Computed values

NaSn4(PO4)3 (space group R3c) by r²SCAN → density 3.98 g/cm³, energy above competing phases -22 meV/atom, cohesive energy 4.99 eV/atom [measured: density 4.099 g/cm³ (calculated from X-ray cell, X-ray diffraction)]
BaPtAs (space group P63/mmc) by r²SCAN → density 8.66 g/cm³, energy above competing phases 26 meV/atom, cohesive energy 4.66 eV/atom, states at Fermi level 0.78 per eV per atom